Formula; Space group; Case; Theory; Calculated band gap [eV]; experiment
In3BP4; Amm2; -; HSEsol; 0.7; -
ordered HgS0.25Se0.25Te0.5; Ama2; -; WC; 0.0; -
Co-Mn-Al-Ga compound Co8Mn3AlGa4; Pm-3m; -; WC; 0.0; -
Br4CsF2KV; I-4m2; -; r2SCAN; 1.2; -
cerium platinum silicide CePtSi; I41md; under 4.5 GPa; HSE06; 0.0; CePtSi (I41md) at ambient pressure: band gap = 0 eV (a metal, no gap)
Ti-Fe compound Ti2Fe; I4/mmm; +1% (110) biaxial strain; optB88-vdW; 0.0; -
Zr3SiP; Cmcm; -; HISS; 0.0; -
K2SrPbI6; Fm-3m; -; MS-B86bl; 3.4; -
lanthanum tin niobium oxide LaSn2NbO6; R-3; -; PBE0@PBE; 4.2; -
Ti-W-Ni-Cu compound TiWNiCu; Pm; -; PBEsol; 0.0; -
zirconium nickel gallium antimonide Zr2Ni4GaSb; P-3m1; -; r2SCAN; 0.0; -
BaCaGeS4; P21/m; -; evGW0@PBEsol; 4.1; -
V-Cu compound VCu8; I4/mmm; constrained to the VRh8 lattice; HSE06; 0.0; -
MoSi2-type AlCr2; -; -; HSE12; 0.0; -
orthorhombic FeSi2; -; -; HSE06; 1.6; band gap = 0.85 eV (orthorhombic β, 298 K, direct)
CoAl6Ge2; P-62m; P-62m order with 50% unlike pairs; TASK; 0.0; -
Nb-Ni compound Nb7Ni; R-3m; +1% strain applied along the [11-20] axis; LDA; 0.0; -
Zr-Fe-Cu compound Zr3FeCu; Fmmm; -; LDA; 0.0; -
Mg2Be4Se3Te3; P3m1; on the lattice of Cd2Be4Se3Te3; SG4; 1.0; -
AlBaFO4Sr2; I4/mcm; -2.4% (110) biaxial strain; HSE06; 6.1; -
SrSnO3; Imma; +1.2% uniaxial strain along [010]; GW (G0W0 from PBEsol); 3.3; unstrained SrSnO3 (perovskite, Pnma): optical gap = 4.06 eV
C16H6Cl2N4; P21/c; under 1.5 GPa; HSE06+D3(BJ); 2.1; -
BrCl2IPtRb2; Amm2; -; M08-SO; 5.1; -
antifluorite Li2Se; -; -; optB88-vdW; 3.0; -